Simulation summary

The (F<sub>O</sub>–V<sub>O</sub>) defect complex in hafnon (hafnium orthosilicate) (charge -2, spin 1/2, about Cs symmetry, nucleus: F with 2 Hf at 2.06 to 2.23 Å, part of the defect, 4.36 Å from the atom with the most spin) was studied in PBEsol on HSE06 geometries, where its spin-up minus spin-down electron count in the atom's Voronoi cell equals 0.002 electrons.
The (Cd<sub>Ga</sub>–F<sub>N</sub>) defect complex in hexagonal gallium(III) nitride (charge 0, spin 1/2, about C1 symmetry, nucleus: Cd with 3 N at 2.15 to 2.18 Å and 1 F at 2.36 Å, part of the defect, 3.13 Å from the atom with the most spin) was studied in HSE (remark: this charge is never the stable one), where its spin-up minus spin-down electron count in the atom's Voronoi cell equals 0.111 electrons, its atomic s spin population ρ<sub>s</sub> (PAW sphere) equals 0.024 electrons, its p-projected spin magnetization within the atom's PAW sphere equals 0.032 electrons, its integrated d spin density inside the atomic PAW sphere equals 0.006 electrons and its f-orbital spin population in the atom's PAW sphere equals 0.002 electrons.
The (Mg<sub>Si</sub>–N<sub>C</sub>) defect complex in 4H-silicon carbide (P6<sub>3</sub>mc) (4H polytype, charge 0, spin 1/2, on the hexagonal site of C and the quasi-cubic site of Si, about C1 symmetry, nucleus: Si with 4 C at 1.85 to 1.88 Å, 1.85 Å from the atom with the most spin, mean of 2 alike) was studied in PBEsol on HSE06 geometries, where its spin-up minus spin-down electron count in the atom's Voronoi cell equals 0.009 electrons.
Within r²SCAN on HSE06 geometries, the (Si<sub>Ga</sub>–V<sub>Ga</sub>) defect complex in zinc-blende gallium(III) phosphide (charge -1, spin 1/2, about C1 symmetry, nucleus: P with 3 Ga at 2.32 to 2.34 Å, 3.6 Å from the atom with the most spin) is found to have a spin-up minus spin-down electron count in the atom's Voronoi cell of 0.083 electrons.
Within PBEsol on HSE06 geometries, the (Si<sub>Hf</sub>–Sn<sub>Hf</sub>) defect complex in monoclinic hafnia (P2<sub>1</sub>/c) (charge -1, spin 1/2, about C1 symmetry, nucleus: Si with 4 O at 1.65 to 1.72 Å, part of the defect, 3.92 Å from the atom with the most spin) (remark: this charge is never the stable one) is found to have a spin-up minus spin-down electron count in the atom's Voronoi cell of 0.010 electrons.
Within DD-PBE0 on HSE06 geometries, La on Zr's site next to Y on Zr's site in monoclinic ZrO2 (P21/c) (charge -1, spin 1/2, about C1 symmetry, nucleus: Y with 7 O at 2.16 to 2.48 Å, part of the defect, 2.17 Å from the atom with the most spin) (remark: this charge is never the stable one) is found to have a spin-up minus spin-down electron count in the atom's Voronoi cell of -0.008 electrons.
C<sub>O</sub> in bixbyite indium(III) oxide (Ia-3) (charge +3, spin 1/2, about C1 symmetry, nucleus: C with 2 O at 1.28 Å and 1 In at 2.12 Å, part of the defect, 2.12 Å from the atom with the most spin) was studied in r²SCAN on HSE06 geometries (remark: this charge is never the stable one), where its spin-up minus spin-down electron count in the atom's Voronoi cell equals 0.071 electrons.
Within r²SCAN on HSE06 geometries, the (C<sub>As</sub>–Ga<sub>As</sub>) defect complex in ZB gallium(III) arsenide (charge 0, spin 1/2, about Cs symmetry, nucleus: C with 4 Ga at 1.98 to 2.07 Å, part of the defect, 4.34 Å from the atom with the most spin) (remark: probably depends on the cell's size) is found to have a spin-up minus spin-down electron count in the atom's Voronoi cell of -0.002 electrons.
Within PBEsol on HSE06 geometries, the (La<sub>Hf</sub>–La<sub>Zr</sub>) defect complex in HfZrO<sub>4</sub> (HZO) (Pc) (polar orthorhombic phase, Hf and Zr in alternate (001) planes, charge -1, spin 1/2, about C1 symmetry, nucleus: La with 8 O at 2.22 to 3.00 Å, part of the defect, 6.36 Å from the atom with the most spin) (remark: this charge is never the stable one; the defect's images may have set the spin's place) is found to have a spin-up minus spin-down electron count in the atom's Voronoi cell of 0.000 electrons.
Within HSE, the (Hf<sub>Si</sub>–Li<sub>i</sub>) defect complex in quartz (silicon dioxide) (P3<sub>2</sub>21) (charge 0, spin 1/2, about C2 symmetry, nucleus: Hf with 4 O at 1.94 to 2.05 Å, part of the defect and with the most spin) (remark: this charge is never the stable one) is found to have a spin-up minus spin-down electron count in the atom's Voronoi cell of 0.607 electrons, an atomic s spin population ρ<sub>s</sub> (PAW sphere) of 0.022 electrons, a p-projected spin magnetization within the atom's PAW sphere of 0.001 electrons and an integrated d spin density inside the atomic PAW sphere of 0.408 electrons.
Within DD-PBE0 on HSE06 geometries, In on Si's site next to Pt on Si's site in diamond cubic Si (Fd-3m) (charge 0, spin 1/2, about Cs symmetry, nucleus: Si with 1 Pt at 2.32 Å and 3 Si at 2.34 to 2.39 Å, 4.02 Å from the atom with the most spin, mean of 2 alike) is found to have a spin-up minus spin-down electron count in the atom's Voronoi cell of 0.064 electrons.
N on O's site next to N on O's site in InGaZnO4 (P2/m) (Ga and Zn ordered in rows, charge +1, spin 1/2, on the O site with 2 Ga and 2 Zn at a mean 1.99 Å and the O site with 2 Ga and 2 Zn at a mean 1.99 Å, about C2h symmetry, nucleus: Ga with 5 O at 1.88 to 2.16 Å, 3.55 Å from the atom with the most spin, mean of 4 alike) was studied in PBEsol on HSE06 geometries, where its spin-up minus spin-down electron count in the atom's Voronoi cell equals 0.000 electrons.